Computed values

formula  system  theory  remark  quadrupolar coupling constant of ⁹¹Zr [MHz]
m-O2Zr  chlorine atom occupying an oxygen lattice site (ClO), charge +2, spin 1/2, on the O site with 3 Zr at a mean 2.09 Å, about C1 symmetry, nucleus: Zr with 6 O at 2.02 to 2.33 Å and 1 Cl at 2.45 Å, 2.33 Å from the atom with the most spin  r²SCAN on HSE06 geometries  this charge is never the stable one; the sign means little, as η is near 1  29.2